Computed values

When the ligand transfer O* + SiF4 → O-SiF3* + F*, which hands F to a top Sn atom (originally bonded to 5 O) on bare rutile SnO2(110) (1.29 nm² cell) is calculated with HSE06-D3(BJ)//r2SCAN+rVV10 (remark: not checked against measurements; sensitive to the slab's thickness), the activation energy E_a, referenced to the adsorbed state is 0.00 eV, the relative energy of the transition state, with the separated reactants as zero is -0.89 eV, the activation energy of the reverse reaction is 0.95 eV and the effective barrier, defined as the largest rise from any state to a later state is 0.00 eV. We ran r2SCAN on HSE06 geometries on the carbon-sulfur pair (C_{O}–S_{O}) in alpha-quartz SiO2 (charge +1, spin 1/2, about C1 symmetry, nucleus: S with 1 C at 1.76 Å and 2 Si at 2.18 to 2.27 Å, part of the defect, 1.76 Å from the atom with the most spin) (remark: the isotropic part lacks core polarization) and found that its isotropic hyperfine parameter a for ³³S is 35.6 MHz and its dipolar part T of the ³³S hyperfine tensor (A∥ = A_iso + 2T) is 9.04 MHz. We ran DD-RSH-CAM on interstitial K in HfZrO4 (space group Cmmm) (remark: this charge state isn't settled) and found that its K–O nearest-neighbour bond length for charge +1 is 2.26 angstrom, its K–O nearest-neighbour bond length for charge -2 is 2.26 angstrom and its K–O nearest-neighbour bond length for charge -3 is 2.27 angstrom. We ran r2SCAN ΔSCF on a Ga atom (with a share of the trapped electrons; neighbours O at 1.91, 1.93 and 1.94 Å; nearest metal Zn at 2.37 Å; 4.08 Å from the defect) at an O vacancy holding one H (charge -1; as H on metal; the missing O was bonded to 2 Ga and 2 Zn; nearest metals Ga at 1.6 Å, Ga at 2.1 Å, Zn at 2.4 Å, Zn at 3.3 Å and Zn at 3.4 Å) in amorphous gallium zinc oxide with an atomic Ga:Zn ratio of 2:1 (remark: not checked against measurements; a learned potential made the glass; metals trap two of the electrons; includes a lasting rearrangement of the glass; without the cell's charged background, about 0.2 eV higher per unit of positive charge) and found that its ΔBE(Ga 2p) relative to the Ga mean in the defect-free film is -1.02 eV. We ran HSE on molybdenum replacing aluminum in cubic ordered Ga0.875Al0.125As (space group F-43m, cubic) (ordered compound, μ_i set to the pure elements) (remark: a hybrid suits this metal reservoir poorly; not checked against measurements) and found that its defect formation enthalpy with the Fermi energy at midgap is 3.04 eV, its defect charge state q (E_F at midgap) is 1 e, its E_f(q = +1, E_F = E_VBM) is 2.30 eV, its E_f(q = 0, E_F = E_VBM) is 3.25 eV and its E_f(q = -1, E_F = E_VBM) is 4.43 eV. When the arsenic-hydrogen pair (As_{Si}–H_{i}) in 4H-SiC (cubic-like Si lattice site (k), N↑ − N↓ = 1 at charge +1 and 0 at charge 0 (moments in μB), local-minimum but not lowest-energy structure at charge +1) is calculated with HSE (remark: one charge is never the lowest (negative U); such barriers missed their lab check, and real ones can be far lower), the classical electron capture barrier at charge +1 from the configuration coordinate diagram is 1.60 eV, the ΔE_b for e⁻ capture (Marcus), initial charge state +1 is 1.59 eV, the E_b,p (classical, CC diagram, q = 0 before capture) is 0.01 eV and the Marcus hole-capture barrier, q = 0 is 0.00 eV. When a Ga atom (neighbours O at 1.78, 1.82 and 1.85 Å; H at 1.66 Å; nearest metal Zn at 2.75 Å; 1.66 Å from the defect) at an O vacancy holding one H (charge +1; as H on metal; the missing O was bonded to 2 Ga and 1 Zn; nearest metals Ga at 1.8 Å, Ga at 1.9 Å, Zn at 2.6 Å, Zn at 2.9 Å and Ga at 3.3 Å) in amorphous Ga-Zn oxide (Ga:Zn = 1:1) is calculated with r²SCAN (remark: such values missed their lab check; a learned potential made the glass; the sign means little, as η is near 1), the nuclear quadrupole coupling constant C_Q of ⁷¹Ga is 15.5 MHz and the quadrupole asymmetry parameter η is 0.94. We ran PBEsol on r2SCAN geometries on the recoil ejection of O from the surface of rearranged form of fluorinated wurtzite ZnO(10-10), with F (O atom held by 3 O-Zn bonds to the surface, 1.73 Å below the outermost atom, recoil direction 25° from the outward normal with random open azimuth, 1.34 nm² cell, 0 K) (remark: not checked against measurements) and found that its E_removal (neutral O to infinite separation, unrelaxed) is 6.89 eV. When the zinc-vacancy pair (Zn_{Al}–v_{O}) in α-Al2O3 (charge 0, spin 1/2, about C1 symmetry, nucleus: Zn with 4 O at 1.96 to 2.17 Å, part of the defect and with the most spin) is calculated with r2SCAN on HSE06 geometries, the ⁶⁷Zn quadrupolar coupling constant C_Q is 25.6 MHz and the N↑ − N↓ in the atom's Voronoi cell is 0.269 electrons. When the gas-phase protolysis ZnH(C2H5) + H2 → ZnH2 + C2H6 is calculated with ωB97M-V//ωB97X-D3(BJ), the Eckart κ(T) for the highest transition state at T = 100 °C is 11, the Eckart κ(T) for the highest transition state at T = 200 °C is 3.3, the Eckart κ(T) for the highest transition state at T = 300 °C is 2.1 and the Eckart κ(T) for the highest transition state at T = 400 °C is 1.7. We ran r²SCAN on Mo GB diffusion in fcc Rh (along the Σ3(111)[1-10] STGB) (remark: this method missed its lab check) and found that its activation enthalpy of diffusion in the [1-10] direction, including any defect formation enthalpy is 3.45 eV, its activation enthalpy of diffusion in the [11-2] direction, including any defect formation enthalpy is 3.45 eV, its activation energy in the easiest direction minus the bulk value is -0.48 eV and its ΔQ + E_seg for the direction of lowest activation energy, with ΔQ = Q_gb − Q_bulk is -0.54 eV. When the reaction Ru(CH2CHCHCH2)(PhEt)* → Ru(CH2CHCHCH2)* + PhEt* on Ru(0001) precovered with 5.0 O per nm² (1.59 nm² cell, PhEt: ethylbenzene) is calculated with optB88-vdW//rev-vdW-DF2 (remark: the same calculation in rev-vdW-DF2 missed its lab check on clean surfaces' barriers), the E_TS relative to the gas-phase reactant is -2.40 eV and the change in transition-state energy from the clean surface, with both energies relative to the gas is 0.74 eV. We ran transition-state theory with Eckart tunneling on ωB97M-V//ωB97X-D3(BJ) on the gas-phase abstraction Ga(C2H5)3 + CH3 → Ga(C2H4)(C2H5)2 + CH4 and found that its log₁₀[k_∞(100 °C)/(cm³ molec⁻¹ s⁻¹)] is -18.7, its log₁₀[k_∞(200 °C)/(cm³ molec⁻¹ s⁻¹)] is -17.7, its log₁₀[k_∞(300 °C)/(cm³ molec⁻¹ s⁻¹)] is -16.9 and its log₁₀[k_∞(400 °C)/(cm³ molec⁻¹ s⁻¹)] is -16.3. We ran r2SCAN-D4//ωB97X-D3(BJ) on the gas-phase ligand exchange PtH(MeCp)(CH3)2 + AlH3 → PtH2(MeCp)(CH3) + AlH2(CH3) (remark: not checked against measurements) and found that its 298 K enthalpy of the transition structure for elementary step 2 of 2 on the singlet PES relative to infinitely separated reactants is -45.1 kJ mol⁻¹. When cleavage of Al(CH3)2Cl* into Al(CH3)2* + Cl* on an Al3Ti(110) slab terminated by Al and pre-covered by 3.6 N(CH3)2 per nm² (cell cross-section 1.4 nm^2) is calculated with harmonic transition-state theory on r2SCAN+rVV10//rev-vdW-DF2 (remark: the same calculation in rev-vdW-DF2 missed its lab check on clean surfaces' barriers; an adsorbed state may be short-lived; the layer rearranges into a higher form than its reference, and a lower one may exist; may be too fast, as any rise to the separated fragments isn't counted), the base-10 logarithm of the forward reaction rate constant in s⁻¹ at 200 °C is 6.0, the base-10 logarithm of the forward reaction rate constant in s⁻¹ at 300 °C is 6.8 and the base-10 logarithm of the forward reaction rate constant in s⁻¹ at 400 °C is 7.3. When the NH3-assisted oxidation by H2O2 in water of the Ge-Si bond in a GeH3-SiH3 cluster representing SiGe (3 further explicit H2O molecules, [etchant] 1 M, preassociated, alternative path, one-step oxidation pathway) is calculated with ωB97M-V/SMD//B3LYP-D4 (remark: this method missed its lab check; ωB97M-V's barriers for Ge and SiGe are far above those from measured etch rates), the ΔG‡(25 °C, largest rise from reactants or any earlier minimum) is 88.0 kJ mol⁻¹. When the boron-vacancy pair (B_{Si}–v_{O}) in zircon-type HfSiO4 (charge state 0, Cs symmetry) is calculated with r²SCAN, the mean B–O distance (defect B to 3 O neighbours) is 1.394 angstrom and the total spin magnetic moment is 1 μ_B. We ran r2SCAN+rVV10 on 3.7 HF/nm² adsorbed on hydroxylated monoclinic ZrO2(001) with an initial bridging-OH coverage of 7.5 nm⁻² (1.07 nm^2 surface supercell) (remark: from a provisional projection) and found that its mean F-Zr ICOHP for added fluorine bonded to 1 Zr is -5.41 eV and its average F–Zr ICOBI of added F atoms coordinated to 1 Zr is 0.65. When the reaction O-H* + GaI3 → O-GaI2* + HI (first ligand exchange) on hydroxylated β-Ga2O3(010) surface (5.8 terminal OH nm⁻², 5.8 bridging OH nm⁻²) (periodic surface cell, 1.37 nm²) is calculated with HSE06-D3(BJ)//r2SCAN+rVV10 (remark: r2SCAN+rVV10 missed its lab check on barriers; a lower path may exist), the E_a (relative to the adsorbed state) is 1.65 eV, the ΔE‡ measured from the infinitely separated reactants is -0.31 eV, the reverse activation energy from the adsorbed products is 0.93 eV and the overall barrier height, largest energy difference between any state and a later, higher one, counting desorption is 1.65 eV. When Si–O bond cleavage in Si(OH)F2-OSi(OH)3 (SiO2 cluster model) by OH⁻ and N(CH3)4⁺ in aqueous solution (3 extra explicit H2O, [preassociated etchant] = 1 M, associative mechanism) is calculated with ωB97M-V/SMD//B3LYP-D4 (remark: this method missed its lab check), the electronic energy ΔE of the prereaction complex referenced to the free reactants is -136.5 kJ mol⁻¹, the electronic energy of the first transition state (Si-O bond formation) relative to the separated reactants is -100.6 kJ mol⁻¹, the electronic energy of formation of the first intermediate (adduct) from the isolated reactants is -103.4 kJ mol⁻¹, the electronic energy of TS2 (2 H transfers) relative to the separated reactants is -87.5 kJ mol⁻¹, the electronic energy of the second intermediate (adduct) relative to the isolated reactants is -169.0 kJ mol⁻¹ and the electronic energy of TS3 (Si-O bond cleavage) relative to the separated reactants is -93.9 kJ mol⁻¹. We ran r2SCAN on HSE06 geometries on the lanthanum-zirconium pair (La_{Hf}–Zr_{Hf}) in baddeleyite-type HfO2 (charge +1, spin 1, about C1 symmetry, nucleus: O with 1 O at 2.10 Å and 4 Hf at 2.20 to 2.45 Å, 4.9 Å from the atom with the most spin) (remark: in a test radical the isotropic part was over 25% off the all-electron value) and found that its isotropic ¹⁷O hyperfine constant A_iso is -46.1 MHz and its A_dip(¹⁷O) (A∥ = A_iso + 2A_dip) is -33.9 MHz. We ran r²SCAN on an N vacancy near the interface of pseudomorphic Al0.5Ga0.5N on GaN(0001) (Al0.5Ga0.5N side of interface 1, which is the Ga-polar (0001) face of GaN, 6.0 Å in, 2 Al + 2 Ga nearest neighbours) (remark: one site in one model; one charge is only metastable; the same calculation in HSE06 missed its lab check) and found that its (+1/0) charge transition level above the VBM of GaN is 2.71 eV and its (0/-1) charge transition level above the VBM of GaN is 3.11 eV. When Se on Si's site next to interstitial O in diamond cubic Si (space group Fd-3m) (charge +1, spin 1/2, about Cs symmetry, nucleus: Si with 4 Si at 2.35 to 2.37 Å, 5.82 Å from the atom with the most spin, mean of 2 alike) is calculated with HSE (remark: probably depends on the cell's size; the isotropic part lacks core polarization), the ²⁹Si a_iso is -18.1 MHz and the axial component b of the ²⁹Si hyperfine tensor (A∥ = a + 2b) is -0.54 MHz. When polar orthorhombic (Pca21) ZrO2 with La on 6.25% of the cation sites and compensating vacancies on 1.56% of the O sites (biaxially strained (-3%) (111) film, single Zr30La2O63 SQS, coherent polarization reversal by exchange of the polar and nonpolar spacer layers) is calculated with r2SCAN+rVV10 (remark: this method missed its lab check; real films switch at far lower fields), the intrinsic switching field from the maximum slope of the energy path, forward is 9.2 MV/cm and the intrinsic E_c from the steepest slope of the path (backward) is 4.0 MV/cm. We ran ωB97M-V with measured sublimation enthalpies and rev-vdW-DF2's formation energy of the solid on the reaction 1/2 [CoCl2]2(g) + 3 SiH3CH3(g) → CoSi2(s) + SiCl2(g) + 9/2 H2(g) + 3 CH3(g) (remark: this method missed its lab check) and found that its heat of reaction at 298 K (ΔH) is 4.31 eV. When the etch step (*Ge)(*GeH)2Ge• + BCl3(g) → (*Ge)(*GeH)2GeCl + BCl2(g) (the dangling bond taking Cl from BCl3) on Ge(110), with one H on each top Ge atom (1.36 nm² cell) is calculated with transition-state theory on rev-vdW-DF2//r2SCAN+rVV10 (remark: r2SCAN+rVV10 missed its lab check on barriers; semilocal DFT tends to lower or remove radicals' barriers; the products lie above the transition state), the log10(r/s⁻¹) for barrier crossing per vacant site from the gas at 1 Torr and 25 °C is -16.3, the log10(r/s⁻¹) for barrier crossing per vacant site from the gas at 1 Torr and 250 °C is -8.3, the log10(r/s⁻¹) for barrier crossing per vacant site from the gas at 1 Torr and 600 °C is -3.8, the log10(k/s⁻¹) for barrier crossing from the adsorbed state at 25 °C is -10.2, the log10(k/s⁻¹) for barrier crossing from the adsorbed state at 250 °C is -0.3 and the log10(k/s⁻¹) for barrier crossing from the adsorbed state at 600 °C is 5.0. When Te-doped InN (P63mc, 2.78% of N sites substituted, 8.9×10²⁰ cm⁻³) (neutral dopants arranged periodically, fixed undoped r2SCAN cell, without spin-orbit interaction) is calculated with LAK on r2SCAN geometries (remark: not checked against measurements), the calculated bandgap of the undoped material is 0.349 eV. We ran GGA-PBEsol on calcium interstitial migration in zinc-blende GaAs (space group F-43m, cubic) (path: the lowest for long-range travel, charge +2) (remark: the same calculation in r2SCAN missed its lab check) and found that its lowest principal value of the migration dipole tensor, P_saddle − ⟨P_ground⟩ with the ground state averaged over its orientations (positive when it dilates the lattice) is -5.6 eV, its middle eigenvalue of ΔP = P_saddle − ⟨P_ground state⟩, with ⟨ ⟩ the average over orientations (positive for lattice expansion) is 7.3 eV and its largest principal value of the saddle-point elastic dipole tensor relative to the orientationally averaged ground-state dipole tensor (positive for lattice expansion) is 7.3 eV. We ran binary-encounter-Bethe (BEB) theory on G0W0 levels//ωB97X-D3(BJ) on gaseous GaMe2(OCH2CF3) (name: dimethyl(2,2,2-trifluoroethoxo)gallium) (remark: not checked against measurements) and found that its Maxwellian electron-impact ionization rate coefficient at T_e = 2 eV is 2.2e-16 m³/s, its Maxwellian electron-impact ionization rate coefficient at T_e = 3 eV is 2.2e-15 m³/s, its Maxwellian electron-impact ionization rate coefficient at T_e = 5 eV is 1.7e-14 m³/s and its Maxwellian electron-impact ionization rate coefficient at T_e = 10 eV is 1e-13 m³/s. When Ta substituting for Ru at the Σ3 (111)[1-10] symmetric tilt grain boundary in CsCl-type RuAl (6.49 solute atoms per nm²) is calculated with r²SCAN, the closest Ta-Ru approach is 2.39 angstrom, the closest Ta-Al approach is 2.75 angstrom, the Bader charge of the Ta solute is 0.92 e and the change in grain boundary normal expansion with respect to the clean boundary is 0.42 angstrom. When *(CH3)2NNH2 → *CH3N(CH2)NH2 + *H on Mo(110) predosed with chlorine to 8.0 atoms nm⁻² (cell cross-section 1.12 nm^2) is calculated with harmonic transition-state theory on RPBE//rev-vdW-DF2 (remark: the barrier may be too high, as the path starts above the reactants' lowest state; may be too fast, as any rise to the separated fragments isn't counted), the log10 of the reactive uptake coefficient at 300 °C, excluding site blocking by the layer is -26.7. When gaseous MgMe(NH2) (name: amido(methyl)magnesium) is calculated with binary-encounter-Bethe (BEB) theory on G0W0 levels//ωB97X-D3(BJ) (remark: not checked against measurements), the total cross section for ionization by electron impact at 10 eV is 0.268 Å², the total cross section for ionization by electron impact at 12 eV is 0.945 Å², the total cross section for ionization by electron impact at 15 eV is 2.26 Å², the total cross section for ionization by electron impact at 20 eV is 4.54 Å², the total cross section for ionization by electron impact at 30 eV is 7.37 Å² and the total cross section for ionization by electron impact at 50 eV is 9.32 Å².